{"formula": "monoclinic O2Zr", "case": "chromium at the zirconium position, charge -1, spin 3/2, about C1 symmetry, nucleus: Zr with 7 O at 2.05 to 2.31 Å, 3.3 Å from the atom with the most spin", "xc": "PBEsol on HSE06 geometries", "remark": "hardly checked against measurements for such a metal; the isotropic part lacks core polarization", "⁹¹Zr anisotropic hyperfine coupling constant b (A∥ = a + 2b) [MHz]": -0.37}